First-principles data

The etch step (*O)3Si(NH2) + HCl(g) → (*O)3SiCl + NH3(g) (HCl replacing NH2) on α-SiO₂ (cristobalite) (101) functionalized with 4.9 NH₂ groups per nm² (1.63 nm² cell) was studied in r2SCAN+rVV10 (remark: the saddle covers only a later part of the step; the surface is metastable, as it has a lower form; so low a frequency is only rough), where its TS imag. freq. (lower limit) equals 97 cm^-1.